Simulation summary

1. C16H16N4O (No. 2): r²SCAN+rVV10 shifted to the HSE06 gap refractive index at long wavelengths 1.86, electronic permittivity 3.45, refractive index at 589 nm 1.97, birefringence at long wavelengths 0.505, birefringence at 589 nm 0.706, onset of direct absorption at 1 per μm 3.17 eV